Calculations on SiH2Cl2* → SiH2Cl* + Cl* on CsCl-type RuSi(110), Ru/Si termination, 16.5 Ru per nm² precoverage (0.97 nm² surface supercell) with rev-vdW-DF2 (remark: this method missed its lab check on clean surfaces' barriers; the surface itself rearranges; the program warned about an electronic state; a lower path, on which other bonds change too, may exist; the path may rise further; only an estimate, as no saddle converged) yield a transition-state level on the energy profile, with the gas-phase reactant as zero of -0.25 eV.